First-principles data

According to DD-PBE0 + transition-state theory with r2SCAN prefactors, a-In-Ga-Zn-O (In:Ga:Zn = 2:1:1) containing an H_i defect (simulation cell of 171 atoms, sample ID 7) (remark: a learned potential made the glass; the activation energy is too high, to judge by measurements) has a lg(D_0 / cm² s⁻¹), charge state +1, Arrhenius fit over 100–400 °C of -1.1. At the DD-PBE0 + transition-state theory with r2SCAN prefactors level, a-In-Ga-Zn-O (In:Ga:Zn = 1:3:6) containing an H_i defect (simulation cell of 154 atoms, sample ID 7) (remark: a learned potential made the glass; the activation energy is too high, to judge by measurements) shows a lg(D_0 / cm² s⁻¹), charge state +1, Arrhenius fit over 100–400 °C of -1.2. According to HISS + transition-state theory with r2SCAN prefactors, an O vacancy in amorphous Ga-Zn oxide (Ga:Zn = 1:1) (162-atom sample no. 5) (remark: a learned potential made the glass; not checked against measurements; a lower path may be missing) has a lg(D_0 / cm² s⁻¹), charge state +2, Arrhenius fit over 100–400 °C of -0.5. According to HISS + transition-state theory with r2SCAN prefactors, amorphous indium zinc oxide (In:Zn = 5:1 in atomic ratio) with interstitial hydrogen (simulation cell of 174 atoms, sample ID 3) (remark: a learned potential made the glass; the activation energy is too high, to judge by measurements; corrected for the glass's own relaxation) has a lg(D_0 / cm² s⁻¹), charge state +1, Arrhenius fit over 100–400 °C of -1.5. According to DD-PBE0 + transition-state theory with r2SCAN prefactors, amorphous gallium zinc oxide (Ga:Zn = 2:1 in atomic ratio) with interstitial hydrogen (simulation cell of 168 atoms, sample ID 8) (remark: a learned potential made the glass; the activation energy is too high, to judge by measurements) has a lg(D_0 / cm² s⁻¹), charge state +1, Arrhenius fit over 100–400 °C of -1.2. At the HSE06 (relaxed in HSE06) + transition-state theory with r2SCAN prefactors level, interstitial H in a-InGaZnO4 at a reduced density of 5.53 g/cm³ (simulation cell of 168 atoms, sample ID 4) (remark: a learned potential made the glass; the activation energy is too high, to judge by measurements; corrected for the glass's own relaxation) shows a lg(D_0 / cm² s⁻¹), charge state +1, Arrhenius fit over 100–400 °C of -1.3. According to HISS + transition-state theory with r2SCAN prefactors, amorphous indium gallium oxide (In:Ga = 2:1 in atomic ratio) with interstitial hydrogen (simulation cell of 180 atoms, sample ID 4) (remark: a learned potential made the glass; the activation energy is too high, to judge by measurements) has a lg(D_0 / cm² s⁻¹), charge state +1, Arrhenius fit over 100–400 °C of -1.9. At the HISS + transition-state theory with r2SCAN prefactors level, a-In-Ga-Zn-O (In:Ga:Zn = 2:3:1) containing an H_i defect (simulation cell of 174 atoms, sample ID 3) (remark: a learned potential made the glass; the activation energy is too high, to judge by measurements) shows a lg(D_0 / cm² s⁻¹), charge state +1, Arrhenius fit over 100–400 °C of -1.0. At the HSE06 (relaxed in HSE06) + transition-state theory with r2SCAN prefactors level, a-In-Ga-Zn-O (In:Ga:Zn = 2:1:2) containing an H_i defect (simulation cell of 161 atoms, sample ID 2) (remark: a learned potential made the glass; the activation energy is too high, to judge by measurements) shows a lg(D_0 / cm² s⁻¹), charge state +1, Arrhenius fit over 100–400 °C of -0.6.